According to r2SCAN, Sr2Sb2Te [I4/mmm] has a unit cell dimension a of 4.334 Å, a unit-cell edge length c of 17.97 Å, a crystallographic density D_x of 5.375 g/cm^3, a mean nearest-neighbor separation of 3.308 Å and a minimum interatomic distance of 3.065 Å. According to PBEsol, the InSn2Sb(110) surface [I-42d] (slab thickness = 9.3 Å) (remark: doubtful: the k-mesh, or the interpolation on it, may be too coarse) has an electron work function of 4.1 eV.